Simulation summary

1. benzotriazole adsorbed on bare α-Al2O3(0001), molecular adsorption, coverage 0.73 nm⁻²: r²SCAN+rVV10 shortest N-Al bond length between adsorbate and surface 1.97 Å, d_min(H···O) for N-H···O hydrogen bonds donated by the adsorbate 1.57 Å, largest N-H bond length change upon adsorption 0.072 Å, largest C-N bond length change upon adsorption -0.013 Å, largest adsorption-induced change in N-N bond length -0.013 Å
2. N₂H₄ on clean AlN(101̄0), molecular adsorption, coverage 1.08 nm⁻²: r²SCAN+rVV10 shortest N-Al bond length between adsorbate and surface 2.08 Å, shortest hydrogen-to-acceptor distance, N-H···N, with the H from the adsorbate 1.87 Å, largest N-H bond length change upon adsorption 0.054 Å, largest adsorption-induced change in N-N bond length 0.052 Å
3. NMe3 adsorbed on bare NiAl(110), molecular adsorption, coverage 1.08 nm⁻²: r²SCAN+rVV10 shortest N-Al bond length between adsorbate and surface 2.19 Å, largest C-N bond length change upon adsorption 0.028 Å, largest C-H bond length change upon adsorption -0.010 Å
4. Ti(N(CH3)2)3Cp adsorbed on Al-terminated Al3Ti(110): rev-vdW-DF2 minimum adsorbate–surface N–Al distance 2.10 Å, longest Ti-N bond length in the adsorbate 2.22 Å, longest C-N bond length in the adsorbate 1.49 Å, longest Ti-C bond length in the adsorbate 2.41 Å, r_max(C–C), adsorbate-internal bonds 1.42 Å